Computed values

| compound | case | theory | remark | N-H bond length (charge state 0) [Å] | harmonic N-H stretch wavenumber (charge state 0) [cm-1] | anharmonic N-H stretch wavenumber (charge state 0) [cm-1] | harmonic N-D stretch wavenumber (charge state 0) [cm-1] | anharmonic N-D stretch wavenumber (charge state 0) [cm-1] |
|---|---|---|---|---|---|---|---|---|
| Ga vacancy with added 3 H near the interface of pseudomorphic Al0.25Ga0.75N on GaN(0001) | 4.2 Å into the Al0.25Ga0.75N from interface 1, the Ga face, (0001), of GaN against Al0.25Ga0.75N | r²SCAN | one site in one model; this method missed its lab check | 1.022 | 3385 | 3210 | 2473 | 2380 |
| V_O+NH near the interface of amorphous Al2O3 on amorphous SiO2 | 0.6 Å into the amorphous Al2O3 from interface 1 | r²SCAN | one site in one model; this method missed its lab check | 1.009 | 3574 | 3423 | 2611 | 2530 |